Formula; Space group; Functional; Result
CsHSe; R3m, #160; DFT-r2SCAN; lowest optical-branch frequency at the BZ center (negative for an imaginary mode) 57.56 1/cm
Ni6SnPb; Cmmm, #65; DFT-r2SCAN; "average DOS within approximately ±0.4 eV of the Fermi level 0.927 states/eV per atom; maximum zone-centre vibrational frequency of the computational cell 256.6 1/cm; ΔE_mix vs. I4/mmm Ni3Sn and I4/mmm Ni3Pb 2.642 meV atom⁻¹"